Simulation summary

Compound, Space group, Case, Method, Remark, Result
PbRh, P6/mmm, r2SCAN structure, HSE06, -, ballistic conductance per area (across the (0001) plane) 0.816 ×10¹⁵ S/m²; ballistic conductance per area (across the (10-10) plane) 0.229 ×10¹⁵ S/m²; ballistic conductance per area (across the (11-20) plane) 0.233 ×10¹⁵ S/m²; ballistic conductance per area (across the (10-11) plane) 0.618 ×10¹⁵ S/m²
gas-phase dissociative electron attachment e⁻ + nPrCOOH → CH3CH2CHC(O)OH + H⁻, -, parent molecule: butyric acid, B2GP-PLYP-D3(BJ)//ωB97X-D3(BJ), not checked against measurements, thermochemical threshold energy at 0 K 3.38 eV
pristine TiN(100), -, "F atom (in C4F6; bonded to C, and to Ti of the surface; one of 2 alike) of reacted octafluorocyclobutane (split into C4F6 (on Ti) and 2 × F (on Ti)), coverage 0.86 per nm²", PBEsol ΔSCF on r2SCAN+rVV10 geometries, not checked against measurements; other products may be lower, "core-level F 1s binding-energy shift (relative to F bonded to C in gaseous C4F8, after adding the adsorbate-free surface's work function) -3.43 eV"
Si, -, "Au-O pair (Au_{Si}–O_{i}), charge 0, spin 1/2, about Cs symmetry, nucleus: Si with 3 Si at 2.33 to 2.40 Å and 1 Au at 2.37 Å, 4.11 Å from the atom with the most spin", HSE06, -, net spin on the atom (in its Voronoi cell) 0.014 electrons; net s spin on the atom (in its PAW sphere) -0.002 electrons; net p spin on the atom (in its PAW sphere) -0.001 electrons; net d spin on the atom (in its PAW sphere) 0.004 electrons